Simulation summary

## baddeleyite-type HfO2, nitrogen atom occupying an oxygen lattice site, 3-fold Hf-coordinated O site, mean distance 2.08 Å, total magnetic moment 0 μB for q = +5 and 1 μB for q = +4
DFT-HSE06 results
remark: it has rearranged away from the named sites; an unsure charge correction; the host also self-traps holes; such energies were too low in their lab check
vertical optical transition energy for hole ionization at q = +5: 1.99 eV